{"formula": "Sc4RhPd2Ga", "sg": "R-3m", "case": "(10-10)-oriented surface, 5.3 Å film", "xc": "r2SCAN+SOC", "E_vac − EF [eV]": 3.39}
{"formula": "Bi2Te2Se", "sg": "P21/m", "case": "(010)-oriented surface, 8.7 Å film", "xc": "DFT-LDA", "ionisation energy [eV]": 5.43}
{"formula": "LiCd2GaSe4", "sg": "I-42m", "xc": "GGA-PBEsol", "Debye temperature (elastic) [K]": 202.5}
{"formula": "Rb2PdF6", "sg": "Fm-3m", "case": "(111)-oriented surface, 9.9 Å film", "xc": "r²SCAN", "surface energy σ [J/m^2]": 0.13}
{"formula": "Mg2VIn3S8", "sg": "R-3m", "case": "neutral native vanadium interstitial, 28-atom cell, from the pure elements", "xc": "GAM", "remark": "doubtful: it includes the strain energy of another functional's geometry", "E_form [eV]": 1.07}
{"formula": "MgHfNiZn", "sg": "F-43m", "case": "(110)-oriented surface, 6.7 Å film", "xc": "PET-OMat-S (machine-learned potential)", "surface energy σ [J/m^2]": 1.37}
{"formula": "Rh5Zn", "sg": "P4/mmm", "case": "(101)-oriented surface, 7.8 Å film", "xc": "r²SCAN", "E_vac − EF [eV]": 4.54}
{"formula": "Rb2RuCl5Br", "sg": "I4mm", "xc": "SevenNet-0 (machine-learned potential)", "remark": "without LO-TO splitting", "ω_max(Γ) [1/cm]": 296}